Relaxed structures from a DFT study of Ag on Zn's site next to N on O's site in ZnO (P63mc)

They can include metastable forms and reference structures, such as a clean host or a free molecule. Learned potentials proposed many of the starting structures, and made any amorphous part.

A periodic cell (AgNO149Zn149, charge +2, net moment 2 μB), relaxed in HSE06:
300
Lattice="16.2469 0 0 -8.1234 14.0702 0 0 0 15.663" pbc="T T T"
Zn 0.022 1.882 0
Zn -1.609 4.71 -0.001
Zn 1.616 10.296 -0.001
Zn 4.88 10.296 0
Zn 6.517 13.122 0.003
O 6.459 1.897 1.942
O 8.085 4.715 1.942
O 11.394 4.711 1.948
O -0.008 13.104 1.948
O -0.002 1.879 1.99
O 3.24 1.883 1.97
O 9.716 1.895 2.024
O 13.014 1.891 1.987
O -1.623 4.693 1.987
O 1.62 4.692 1.977
O 4.862 4.697 1.973
O -3.247 7.51 1.97
O 0.003 7.503 1.969
O 3.245 7.508 1.977
O 6.488 7.509 1.97
O 9.745 7.505 1.977
O -4.877 10.32 1.972
O -1.628 10.314 1.97
O 1.623 10.315 1.987
O 4.871 10.319 1.99
O 8.125 10.322 1.979
O -6.501 13.13 1.979
O -3.251 13.135 1.977
O 3.244 13.111 1.987
O 6.495 13.135 1.995
Zn 11.374 0.938 2.07
Zn 1.633 0.933 2.587
Zn 4.854 0.94 2.6
Zn 8.015 0.896 2.553
Zn 14.642 0.931 2.596
Zn 0.005 3.759 2.6
Zn 3.246 3.755 2.595
Zn 6.483 3.761 2.596
Zn 12.994 3.785 2.591
Zn 9.73 3.868 2.553
Zn -1.624 6.581 2.586
Zn 1.624 6.567 2.595
Zn 4.87 6.568 2.595
Zn 8.112 6.583 2.6
Zn 11.376 6.588 2.602
Zn -3.255 9.384 2.592
Zn -0.012 9.373 2.586
Zn 3.246 9.373 2.6
Zn 6.508 9.376 2.587
Zn 9.751 9.381 2.598
Zn -4.873 12.192 2.598
Zn -1.641 12.181 2.602
Zn 1.595 12.181 2.591
Zn 4.891 12.181 2.596
Zn 8.134 12.189 2.605
O 7.98 0.828 4.505
O 9.772 3.932 4.504
O 1.637 0.924 4.574
O 4.855 0.936 4.582
O 14.63 0.927 4.598
Ag 10.054 1.7 4.567
O -0.012 3.747 4.595
O 3.243 3.756 4.582
O 6.497 3.753 4.584
O 13.001 3.778 4.594
O -1.622 6.587 4.576
O 1.623 6.568 4.582
O 4.868 6.57 4.582
O 8.116 6.584 4.582
O 11.392 6.601 4.587
O -3.256 9.385 4.576
O -0.016 9.368 4.576
O 3.248 9.394 4.595
O 6.518 9.377 4.574
O 9.751 9.383 4.584
O -4.875 12.191 4.584
O -1.645 12.161 4.587
O 1.604 12.179 4.594
O 4.888 12.194 4.598
O 8.119 12.197 4.595
Zn 0.072 1.878 5.207
Zn 3.253 1.883 5.2
Zn 6.496 1.876 5.192
Zn 1.63 4.696 5.207
Zn 4.871 4.692 5.202
Zn 8.122 4.693 5.192
Zn 11.365 4.741 5.222
Zn -1.587 4.755 5.217
Zn -3.241 7.527 5.209
Zn 0.006 7.501 5.21
Zn 3.247 7.497 5.207
Zn 6.495 7.498 5.2
Zn 9.745 7.506 5.199
Zn -4.874 10.318 5.205
Zn -1.64 10.3 5.209
Zn 1.587 10.254 5.217
Zn 4.909 10.255 5.207
Zn 8.137 10.314 5.209
Zn -6.488 13.123 5.209
Zn -3.253 13.135 5.199
Zn -0.048 13.115 5.222
Zn 6.522 13.119 5.25
Zn 13.368 2.103 5.376
Zn 3.238 12.699 5.376
N 10.327 1.541 6.688
O 0.031 1.882 7.188
O 3.226 1.891 7.186
O 6.428 1.887 7.192
O -1.63 4.685 7.198
O 1.616 4.697 7.19
O 4.86 4.699 7.189
O 8.079 4.746 7.192
O 11.394 4.699 7.219
O -3.229 7.508 7.195
O 0.004 7.502 7.193
O 3.24 7.509 7.191
O 6.475 7.518 7.186
O 9.753 7.499 7.195
O -4.867 10.314 7.193
O -1.617 10.299 7.195
O 1.627 10.326 7.198
O 4.885 10.289 7.188
O 8.128 10.312 7.196
O -6.491 13.132 7.196
O -3.243 13.131 7.195
O 0.003 13.109 7.219
O 6.516 13.123 7.23
O 13.135 1.879 7.258
O 9.373 2.093 7.275
O 3.316 13.012 7.258
Zn 1.644 0.929 7.833
Zn 4.807 0.934 7.819
Zn 0.009 3.759 7.828
Zn 3.24 3.762 7.817
Zn 6.473 3.767 7.819
Zn -1.612 6.571 7.83
Zn 1.626 6.566 7.825
Zn 4.861 6.57 7.817
Zn 8.094 6.627 7.819
Zn 11.397 6.615 7.826
Zn -3.248 9.38 7.826
Zn 0.002 9.368 7.83
Zn 3.248 9.369 7.828
Zn 6.516 9.369 7.833
Zn 9.759 9.38 7.818
Zn -1.655 12.149 7.826
Zn -4.868 12.186 7.818
Zn 8.163 12.172 7.838
Zn 11.735 0.729 7.948
Zn 7.82 0.799 7.937
Zn 14.76 0.9 7.908
Zn 13.01 3.788 7.898
Zn 9.717 4.085 7.937
Zn 4.977 12.094 7.908
Zn 1.6 12.166 7.898
O 1.624 0.934 9.812
O 4.874 0.937 9.804
O 8.115 0.93 9.847
O 11.4 0.923 9.831
O 0 3.747 9.809
O 3.246 3.751 9.801
O 6.499 3.752 9.805
O 9.751 3.763 9.847
O -1.623 6.562 9.81
O 1.625 6.566 9.807
O 4.874 6.57 9.801
O 8.124 6.567 9.804
O 11.376 6.562 9.807
O -3.247 9.379 9.806
O 0.005 9.381 9.81
O 3.254 9.384 9.809
O 6.502 9.383 9.812
O 9.752 9.379 9.801
O -4.871 12.192 9.801
O -1.619 12.194 9.807
O 8.131 12.19 9.817
O 14.631 0.931 9.864
O 12.998 3.743 9.858
O 1.634 12.199 9.858
O 4.885 12.191 9.864
Zn 3.248 1.88 10.436
Zn 9.753 1.873 10.442
Zn 1.628 4.693 10.435
Zn 4.864 4.696 10.425
Zn -3.243 7.508 10.437
Zn 0.003 7.503 10.438
Zn 3.249 7.501 10.435
Zn 6.495 7.504 10.436
Zn 9.749 7.509 10.431
Zn -4.872 10.317 10.432
Zn -1.625 10.312 10.437
Zn 8.133 10.311 10.442
Zn -6.487 13.128 10.442
Zn -3.252 13.129 10.431
Zn 0.025 1.886 10.466
Zn 6.47 1.894 10.462
Zn 13.023 1.882 10.513
Zn -1.605 4.698 10.453
Zn 8.094 4.707 10.462
Zn 11.387 4.71 10.48
Zn 1.628 10.297 10.453
Zn 4.878 10.292 10.466
Zn -0.01 13.11 10.48
Zn 3.258 13.108 10.513
Zn 6.527 13.117 10.481
O 0.005 1.88 12.44
O 3.247 1.879 12.415
O 6.494 1.879 12.431
O 9.76 1.869 12.435
O -1.617 4.692 12.43
O 1.623 4.691 12.417
O 4.868 4.694 12.406
O 8.119 4.693 12.431
O 11.374 4.694 12.448
O -3.246 7.504 12.416
O 0.001 7.504 12.419
O 3.248 7.505 12.417
O 6.496 7.505 12.415
O 9.748 7.507 12.41
O -4.873 10.318 12.413
O -1.623 10.316 12.416
O 1.627 10.311 12.43
O 4.873 10.313 12.44
O 8.125 10.316 12.423
O -6.496 13.133 12.423
O -3.251 13.131 12.41
O -0.003 13.13 12.447
O 12.992 1.869 12.487
O 3.253 13.141 12.487
O 6.508 13.128 12.453
Zn 4.862 0.931 13.04
Zn 8.113 0.94 13.043
Zn 3.248 3.755 13.041
Zn 6.482 3.762 13.041
Zn 9.742 3.761 13.043
Zn -1.622 6.573 13.047
Zn 1.626 6.566 13.042
Zn 4.871 6.567 13.041
Zn 8.124 6.58 13.04
Zn 11.372 6.586 13.046
Zn -3.251 9.381 13.04
Zn -0.005 9.375 13.047
Zn 9.753 9.381 13.044
Zn -4.872 12.19 13.044
Zn -1.642 12.185 13.046
Zn 1.634 0.934 13.053
Zn 11.367 0.942 13.115
Zn 14.646 0.93 13.064
Zn 0.009 3.758 13.06
Zn 13.009 3.772 13.053
Zn 3.249 9.369 13.06
Zn 6.507 9.374 13.053
Zn 1.614 12.175 13.053
Zn 4.893 12.178 13.064
Zn 8.142 12.184 13.059
O 1.626 0.935 15.035
O 4.86 0.931 15.019
O 8.106 0.937 15.035
O 0 3.753 15.042
O 3.246 3.754 15.024
O 6.486 3.76 15.017
O 9.741 3.768 15.035
O 13.006 3.771 15.036
O -1.626 6.572 15.03
O 1.625 6.566 15.027
O 4.871 6.569 15.024
O 8.123 6.583 15.019
O 11.37 6.582 15.024
O -3.253 9.382 15.022
O -0.005 9.379 15.03
O 3.249 9.38 15.042
O 6.503 9.381 15.035
O 9.749 9.383 15.026
O -4.875 12.192 15.026
O -1.64 12.189 15.024
O 1.613 12.177 15.036
O 8.129 12.191 15.041
O 14.64 0.931 15.051
O 4.889 12.183 15.051
O 11.364 0.943 15.157
Zn 3.248 1.881 15.649
Zn 6.463 1.888 15.628
Zn 9.679 1.916 15.621
Zn 13.059 1.915 15.609
Zn 8.095 4.716 15.628
Zn 11.376 4.716 15.631
Zn -3.25 7.514 15.649
Zn 0.002 7.503 15.647
Zn 6.494 7.503 15.649
Zn -4.874 10.319 15.65
Zn -1.633 10.315 15.649
Zn -0.021 13.117 15.631
Zn 3.247 13.06 15.609
Zn 1.63 4.694 15.654
Zn 4.864 4.696 15.653
Zn 3.248 7.498 15.654
Zn 9.745 7.513 15.656
Zn 8.131 10.314 15.656
Zn -6.491 13.129 15.656
Zn -3.258 13.131 15.656

A periodic cell (AgNO149Zn149, net moment 2 μB), relaxed in HSE06:
300
Lattice="16.2469 0 0 -8.1234 14.0702 0 0 0 15.663" pbc="T T T"
Zn -0.092 1.888 0.015
Zn 3.339 1.88 0.019
Zn 6.534 1.886 0
Zn 9.747 1.883 0.001
Zn 12.959 1.888 0.001
Zn -1.642 4.702 -0.001
Zn 1.623 4.675 -0.001
Zn -3.252 7.505 -0.001
Zn 1.625 10.314 -0.001
Zn -6.493 13.046 0.033
O -0.025 1.888 2.004
O 3.27 1.885 2.003
O 6.507 1.881 1.986
O 9.747 1.882 1.986
O 12.985 1.882 1.987
O -1.634 4.698 1.985
O 1.623 4.689 1.986
O 4.879 4.696 1.984
O 8.124 4.697 1.98
O 11.368 4.697 1.981
O -3.254 7.51 1.984
O -0.001 7.505 1.984
O 3.249 7.505 1.984
O 6.5 7.51 1.983
O 9.747 7.513 1.979
O -4.875 10.328 1.979
O -1.624 10.318 1.983
O 1.624 10.317 1.984
O 4.872 10.319 1.983
O 8.123 10.328 1.979
O -6.499 13.139 1.985
O -3.247 13.135 1.982
O 0.001 13.133 1.983
O 3.247 13.133 1.983
O 6.495 13.136 1.983
Zn 4.891 0.938 2.62
Zn 8.128 0.937 2.611
Zn 11.365 0.938 2.611
Zn 14.602 0.939 2.619
Zn 1.621 0.962 2.594
Zn -0.008 3.767 2.614
Zn 3.253 3.766 2.614
Zn 6.503 3.758 2.608
Zn 9.747 3.758 2.608
Zn 12.99 3.759 2.609
Zn -1.628 6.573 2.609
Zn 1.624 6.567 2.607
Zn 4.876 6.572 2.608
Zn 8.125 6.571 2.607
Zn 11.369 6.571 2.607
Zn -3.25 9.385 2.607
Zn 0 9.379 2.609
Zn 3.248 9.379 2.609
Zn 6.498 9.384 2.607
Zn 9.747 9.386 2.605
Zn -4.863 12.198 2.618
Zn -1.62 12.193 2.607
Zn 1.624 12.193 2.608
Zn 4.869 12.194 2.607
Zn 8.112 12.199 2.617
O 1.623 0.942 4.582
O 4.877 0.939 4.6
O 8.124 0.937 4.594
O 11.37 0.938 4.595
O 14.617 0.939 4.6
O -0.003 3.757 4.597
O 3.25 3.756 4.597
O 6.5 3.755 4.592
O 9.747 3.755 4.593
O 12.994 3.755 4.593
O -1.626 6.57 4.593
O 1.624 6.568 4.591
O 4.874 6.569 4.593
O 8.123 6.57 4.592
O 11.371 6.57 4.592
O -3.251 9.383 4.591
O 0 9.38 4.594
O 3.249 9.38 4.594
O 6.499 9.383 4.591
O 9.747 9.383 4.588
O -4.876 12.198 4.595
O -1.623 12.193 4.59
O 1.624 12.193 4.593
O 4.872 12.194 4.591
O 8.124 12.198 4.595
Zn -0.001 1.878 5.215
Zn 3.248 1.878 5.215
Zn 6.503 1.881 5.219
Zn 9.747 1.879 5.219
Zn 12.992 1.881 5.22
Zn -1.629 4.694 5.219
Zn 1.624 4.693 5.217
Zn 4.876 4.693 5.218
Zn 8.124 4.694 5.219
Zn 11.37 4.694 5.219
Zn -3.251 7.507 5.217
Zn 0 7.504 5.219
Zn 3.248 7.504 5.219
Zn 6.499 7.507 5.217
Zn 9.747 7.507 5.218
Zn -4.875 10.318 5.216
Zn -1.624 10.318 5.218
Zn 1.624 10.318 5.219
Zn 4.873 10.318 5.218
Zn 8.123 10.319 5.216
Zn -6.5 13.142 5.219
Zn -3.245 13.132 5.218
Zn 0.001 13.132 5.218
Zn 3.248 13.132 5.219
Zn 6.493 13.133 5.218
O 0.001 1.875 7.2
O 3.247 1.875 7.2
O 6.502 1.879 7.201
O 9.748 1.878 7.202
O 12.994 1.878 7.202
O -1.628 4.691 7.201
O 1.624 4.692 7.199
O 4.876 4.691 7.2
O 8.123 4.691 7.203
O 11.372 4.691 7.203
O -3.25 7.503 7.202
O 0 7.503 7.204
O 3.248 7.503 7.204
O 6.498 7.504 7.202
O 9.747 7.505 7.202
O -4.874 10.314 7.198
O -1.624 10.317 7.202
O 1.624 10.317 7.204
O 4.873 10.318 7.203
O 8.123 10.314 7.198
O -6.499 13.134 7.204
O -3.245 13.13 7.198
O 0.001 13.131 7.202
O 3.248 13.131 7.203
O 6.493 13.131 7.198
Zn 1.624 0.942 7.836
Zn 4.876 0.938 7.819
Zn 8.124 0.938 7.826
Zn 11.372 0.938 7.827
Zn 14.62 0.938 7.821
Zn -0.001 3.753 7.823
Zn 3.249 3.754 7.822
Zn 6.498 3.753 7.83
Zn 9.747 3.753 7.828
Zn 12.997 3.753 7.83
Zn -1.625 6.565 7.828
Zn 1.624 6.564 7.832
Zn 4.873 6.565 7.828
Zn 8.123 6.567 7.828
Zn 11.372 6.567 7.828
Zn -3.248 9.379 7.826
Zn 0 9.378 7.828
Zn 3.249 9.378 7.828
Zn 6.497 9.379 7.827
Zn 9.747 9.38 7.828
Zn -4.869 12.192 7.815
Zn -1.622 12.193 7.829
Zn 1.625 12.193 7.828
Zn 4.872 12.193 7.83
Zn 8.117 12.192 7.815
O 1.625 0.935 9.825
O 4.885 0.93 9.799
O 8.127 0.935 9.809
O 11.37 0.935 9.81
O 14.613 0.931 9.801
O 0.001 3.758 9.803
O 3.248 3.76 9.801
O 6.498 3.752 9.813
O 9.748 3.753 9.812
O 12.997 3.752 9.814
O -1.624 6.565 9.812
O 1.624 6.563 9.817
O 4.873 6.565 9.812
O 8.123 6.566 9.812
O 11.372 6.566 9.812
O -3.245 9.375 9.81
O 0.001 9.376 9.813
O 3.248 9.376 9.813
O 6.494 9.376 9.811
O 9.748 9.379 9.813
O -4.859 12.183 9.796
O -1.62 12.189 9.814
O 1.625 12.191 9.813
O 4.87 12.19 9.815
O 8.108 12.183 9.796
Zn -0.011 1.88 10.44
Zn 3.261 1.881 10.432
Zn 6.501 1.874 10.435
Zn 9.748 1.877 10.434
Zn 12.996 1.874 10.437
Zn -1.622 4.687 10.442
Zn 1.624 4.684 10.443
Zn 4.871 4.687 10.442
Zn 8.122 4.689 10.438
Zn 11.373 4.689 10.438
Zn -3.248 7.5 10.435
Zn 0 7.5 10.439
Zn 3.249 7.5 10.439
Zn 6.497 7.5 10.436
Zn 9.748 7.502 10.437
Zn -4.87 10.312 10.434
Zn -1.623 10.314 10.436
Zn 1.625 10.315 10.436
Zn 4.872 10.315 10.436
Zn 8.119 10.313 10.435
Zn -6.499 13.112 10.394
Zn -3.246 13.132 10.432
Zn 0.002 13.132 10.436
Zn 3.247 13.132 10.436
Zn 6.496 13.133 10.434
O -6.497 12.912 12.349
O 6.542 1.88 12.418
O 9.748 1.88 12.419
O 12.956 1.88 12.419
O -0.153 1.954 12.387
O 3.409 1.956 12.379
O -1.643 4.713 12.425
O 1.624 4.69 12.433
O 4.891 4.713 12.426
O 8.127 4.693 12.423
O 11.368 4.693 12.423
O -3.249 7.498 12.421
O 0.002 7.504 12.426
O 3.246 7.504 12.426
O 6.498 7.499 12.422
O 9.747 7.499 12.423
O -4.856 10.276 12.42
O -1.617 10.313 12.424
O 1.625 10.315 12.422
O 4.867 10.313 12.424
O 8.105 10.278 12.421
O -3.237 13.123 12.423
O 0.006 13.127 12.423
O 3.244 13.128 12.424
O 6.488 13.124 12.425
Zn 4.921 0.936 13.041
Zn 8.141 0.932 13.049
Zn 11.356 0.932 13.049
Zn 14.579 0.938 13.044
Zn 6.501 3.752 13.041
Zn 9.748 3.752 13.045
Zn 12.995 3.752 13.042
Zn 8.122 6.565 13.045
Zn 11.373 6.565 13.045
Zn -3.232 9.363 13.048
Zn 0.005 9.376 13.049
Zn 3.244 9.377 13.049
Zn 6.482 9.364 13.048
Zn 9.748 9.375 13.04
Zn -4.837 12.147 13.034
Zn 8.089 12.15 13.036
Zn -1.613 12.187 13.046
Zn 1.625 12.187 13.048
Zn 4.863 12.188 13.047
Zn -0.017 3.769 13.053
Zn 3.265 3.769 13.052
Zn -1.625 6.574 13.05
Zn 1.624 6.563 13.05
Zn 4.874 6.574 13.05
Ag 1.64 0.833 13.175
O 4.926 0.932 15.035
O 8.138 0.931 15.036
O 11.356 0.932 15.036
O 14.566 0.935 15.038
O 3.261 3.748 15.049
O -0.019 3.758 15.049
O 6.504 3.757 15.034
O 9.746 3.755 15.034
O 12.987 3.759 15.034
O -1.627 6.574 15.039
O 1.625 6.555 15.039
O 4.874 6.571 15.039
O 8.123 6.574 15.034
O 11.37 6.575 15.034
O -3.244 9.382 15.036
O 0.004 9.374 15.036
O 3.246 9.374 15.036
O 6.494 9.383 15.037
O 9.747 9.392 15.032
O -4.867 12.197 15.032
O -1.618 12.187 15.034
O 1.625 12.186 15.035
O 4.869 12.188 15.035
O 8.122 12.203 15.034
N 1.616 1.015 15.193
Zn 4.885 4.699 15.661
Zn 8.126 4.699 15.656
Zn 11.366 4.699 15.657
Zn 0.003 7.499 15.661
Zn 3.245 7.499 15.661
Zn 6.498 7.506 15.661
Zn 9.746 7.511 15.655
Zn -4.866 10.307 15.658
Zn -1.616 10.313 15.66
Zn 4.866 10.315 15.661
Zn 8.115 10.31 15.657
Zn -3.231 13.132 15.659
Zn 0.006 13.129 15.659
Zn 3.245 13.129 15.659
Zn 6.483 13.136 15.66

A periodic cell (AgNO149Zn149, charge -1, net moment 1 μB), relaxed in HSE06:
300
Lattice="16.2469 0 0 -8.1234 14.0702 0 0 0 15.663" pbc="T T T"
Zn 6.516 1.883 0
Zn 9.748 1.88 0.005
Zn 12.98 1.883 0
Zn -1.64 4.701 0
Zn 4.889 4.701 0
Zn -3.253 7.502 0.005
Zn 0.001 7.503 0
Zn 3.247 7.503 0
Zn 6.501 7.502 0.005
Zn -4.872 10.299 0
Zn -1.625 10.32 0
Zn 1.624 10.318 0.003
Zn 4.873 10.32 0
Zn 8.121 10.299 0
Zn -0.002 13.131 0
Zn 3.251 13.131 0
O -0.028 1.892 2.006
O 3.277 1.892 2.006
O 6.512 1.88 1.99
O 9.748 1.879 1.992
O 12.984 1.88 1.99
O -1.635 4.7 1.99
O 1.624 4.696 1.984
O 4.883 4.7 1.99
O 8.127 4.692 1.985
O 11.369 4.692 1.985
O -3.252 7.503 1.992
O -0.001 7.508 1.988
O 3.249 7.508 1.988
O 6.501 7.503 1.992
O 9.748 7.5 1.985
O -4.871 10.305 1.99
O -1.622 10.316 1.988
O 1.624 10.318 1.99
O 4.871 10.316 1.988
O 8.119 10.305 1.99
O -6.499 13.1 2.006
O -3.245 13.129 1.984
O 0.003 13.131 1.988
O 3.246 13.131 1.988
O 6.493 13.129 1.984
Zn 1.624 0.938 2.541
Zn 4.881 0.938 2.602
Zn 8.126 0.936 2.611
Zn 11.369 0.936 2.611
Zn 14.614 0.938 2.602
Zn -0.004 3.759 2.602
Zn 3.252 3.759 2.602
Zn 6.501 3.754 2.608
Zn 9.748 3.754 2.612
Zn 12.995 3.753 2.608
Zn -1.625 6.57 2.611
Zn 1.624 6.567 2.604
Zn 4.873 6.57 2.611
Zn 8.124 6.565 2.612
Zn 11.371 6.565 2.612
Zn -3.246 9.378 2.611
Zn 0 9.381 2.612
Zn 3.248 9.381 2.612
Zn 6.495 9.378 2.611
Zn 9.748 9.377 2.608
Zn -4.871 12.188 2.602
Zn -1.625 12.194 2.604
Zn 1.624 12.193 2.612
Zn 4.873 12.194 2.604
Zn 8.119 12.188 2.602
O 1.624 0.938 4.558
O 4.881 0.937 4.593
O 8.126 0.936 4.597
O 11.369 0.936 4.597
O 14.614 0.937 4.593
O -0.003 3.759 4.593
O 3.251 3.759 4.593
O 6.503 3.755 4.594
O 9.748 3.753 4.598
O 12.993 3.754 4.594
O -1.625 6.57 4.597
O 1.624 6.573 4.591
O 4.874 6.57 4.597
O 8.124 6.566 4.598
O 11.372 6.566 4.598
O -3.246 9.378 4.597
O 0.001 9.381 4.598
O 3.248 9.381 4.598
O 6.495 9.378 4.597
O 9.748 9.375 4.594
O -4.87 12.188 4.593
O -1.619 12.191 4.591
O 1.624 12.193 4.598
O 4.868 12.191 4.591
O 8.118 12.188 4.593
Zn 0.006 1.872 5.191
Zn 3.242 1.872 5.191
Zn 6.5 1.877 5.214
Zn 9.748 1.876 5.222
Zn 12.996 1.877 5.214
Zn -1.627 4.691 5.214
Zn 1.624 4.693 5.206
Zn 4.876 4.691 5.214
Zn 8.123 4.69 5.224
Zn 11.372 4.69 5.224
Zn -3.25 7.504 5.222
Zn 0 7.504 5.221
Zn 3.248 7.504 5.221
Zn 6.499 7.504 5.222
Zn 9.748 7.504 5.224
Zn -4.875 10.316 5.214
Zn -1.625 10.319 5.221
Zn 1.624 10.318 5.224
Zn 4.873 10.319 5.221
Zn 8.123 10.316 5.214
Zn -6.499 13.14 5.191
Zn -3.247 13.131 5.206
Zn -0.001 13.131 5.221
Zn 3.249 13.131 5.221
Zn 6.496 13.131 5.206
O 0.001 1.875 7.182
O 3.247 1.875 7.182
O 6.504 1.879 7.197
O 9.748 1.877 7.206
O 12.992 1.879 7.197
O -1.631 4.693 7.197
O 1.624 4.698 7.188
O 4.879 4.693 7.197
O 8.124 4.691 7.208
O 11.371 4.691 7.208
O -3.25 7.504 7.206
O 0 7.505 7.206
O 3.248 7.505 7.206
O 6.499 7.504 7.206
O 9.748 7.503 7.208
O -4.875 10.312 7.197
O -1.624 10.318 7.206
O 1.624 10.318 7.209
O 4.872 10.318 7.206
O 8.123 10.312 7.197
O -6.499 13.134 7.182
O -3.243 13.128 7.188
O 0 13.131 7.206
O 3.248 13.131 7.206
O 6.492 13.128 7.188
Zn 1.624 0.938 7.822
Zn 4.873 0.937 7.807
Zn 8.121 0.938 7.831
Zn 11.374 0.938 7.831
Zn 14.622 0.937 7.807
Zn 0.001 3.752 7.807
Zn 3.248 3.752 7.807
Zn 6.497 3.751 7.832
Zn 9.748 3.752 7.834
Zn 12.999 3.751 7.832
Zn -1.625 6.564 7.831
Zn 1.624 6.564 7.833
Zn 4.873 6.564 7.831
Zn 8.123 6.566 7.834
Zn 11.373 6.566 7.834
Zn -3.251 9.381 7.831
Zn -0.001 9.38 7.834
Zn 3.25 9.38 7.834
Zn 6.5 9.381 7.831
Zn 9.748 9.382 7.832
Zn -4.873 12.195 7.807
Zn -1.627 12.195 7.833
Zn 1.624 12.195 7.834
Zn 4.876 12.195 7.833
Zn 8.122 12.195 7.807
O 1.624 0.938 9.809
O 4.889 0.928 9.782
O 8.126 0.936 9.812
O 11.37 0.936 9.812
O 14.607 0.927 9.782
O 0.001 3.77 9.782
O 3.247 3.77 9.782
O 6.497 3.751 9.814
O 9.748 3.753 9.817
O 12.998 3.751 9.814
O -1.625 6.569 9.812
O 1.624 6.57 9.816
O 4.873 6.569 9.812
O 8.124 6.566 9.817
O 11.372 6.566 9.817
O -3.247 9.379 9.812
O 0 9.38 9.818
O 3.249 9.38 9.818
O 6.495 9.379 9.812
O 9.748 9.381 9.814
O -4.858 12.186 9.782
O -1.622 12.192 9.816
O 1.624 12.194 9.818
O 4.87 12.192 9.816
O 8.106 12.186 9.782
Zn -0.015 1.885 10.419
Zn 3.264 1.885 10.419
Zn 6.492 1.872 10.443
Zn 9.748 1.875 10.441
Zn 13.003 1.872 10.443
Zn -1.618 4.687 10.443
Zn 1.624 4.684 10.438
Zn 4.867 4.687 10.443
Zn 8.12 4.688 10.444
Zn 11.376 4.688 10.444
Zn -3.249 7.504 10.441
Zn -0.001 7.502 10.443
Zn 3.25 7.502 10.443
Zn 6.498 7.504 10.441
Zn 9.748 7.508 10.444
Zn -4.874 10.325 10.443
Zn -1.627 10.318 10.443
Zn 1.624 10.318 10.442
Zn 4.876 10.318 10.443
Zn 8.122 10.325 10.443
Zn -6.499 13.115 10.419
Zn -3.255 13.135 10.438
Zn -0.002 13.134 10.443
Zn 3.25 13.134 10.443
Zn 6.504 13.135 10.438
O -0.226 2.006 12.34
O 3.475 2.006 12.34
O -6.499 12.871 12.34
O 6.55 1.88 12.421
O 9.748 1.878 12.424
O 12.946 1.88 12.421
O -1.654 4.733 12.421
O 1.624 4.701 12.423
O 4.903 4.733 12.421
O 8.128 4.693 12.427
O 11.368 4.693 12.427
O -3.252 7.503 12.424
O 0.002 7.511 12.429
O 3.247 7.511 12.429
O 6.5 7.503 12.424
O 9.748 7.498 12.427
O -4.852 10.272 12.421
O -1.618 10.317 12.429
O 1.624 10.318 12.428
O 4.866 10.317 12.429
O 8.1 10.272 12.421
O -3.24 13.127 12.423
O 0.005 13.127 12.429
O 3.244 13.127 12.429
O 6.489 13.127 12.423
Zn 6.494 3.75 13.042
Zn 13.001 3.75 13.042
Zn 9.748 3.751 13.049
Zn 8.122 6.566 13.049
Zn 11.373 6.566 13.049
Zn 9.748 9.385 13.042
Ag 1.625 0.937 13.089
Zn 4.91 0.94 13.055
Zn 8.139 0.932 13.057
Zn 11.357 0.932 13.057
Zn 14.585 0.94 13.055
Zn -0.02 3.783 13.055
Zn 3.269 3.783 13.055
Zn -1.628 6.582 13.057
Zn 1.624 6.567 13.054
Zn 4.876 6.583 13.057
Zn -3.237 9.369 13.057
Zn 0.003 9.382 13.056
Zn 3.246 9.382 13.056
Zn 6.485 9.369 13.057
Zn -4.857 12.161 13.055
Zn -1.624 12.194 13.054
Zn 1.624 12.19 13.056
Zn 4.873 12.194 13.054
Zn 8.106 12.161 13.055
O 4.917 0.942 15.041
O 8.136 0.934 15.044
O 11.359 0.934 15.044
O 14.579 0.941 15.041
O -0.025 3.788 15.041
O 3.273 3.788 15.041
O 6.508 3.758 15.035
O 9.748 3.752 15.038
O 12.987 3.758 15.035
O -1.628 6.58 15.044
O 1.624 6.569 15.041
O 4.877 6.58 15.044
O 8.123 6.566 15.038
O 11.372 6.566 15.038
O -3.24 9.371 15.044
O 0.002 9.382 15.042
O 3.247 9.382 15.042
O 6.488 9.371 15.044
O 9.748 9.369 15.035
O -4.856 12.155 15.041
O -1.623 12.193 15.041
O 1.624 12.191 15.042
O 4.871 12.193 15.041
O 8.104 12.155 15.041
N 1.624 0.938 15.242
Zn -0.01 1.882 15.643
Zn 3.258 1.882 15.643
Zn -6.499 13.121 15.643
Zn 1.624 4.675 15.653
Zn 8.126 4.692 15.66
Zn 11.369 4.692 15.66
Zn 9.748 7.5 15.66
Zn -3.263 13.14 15.653
Zn 6.511 13.14 15.653
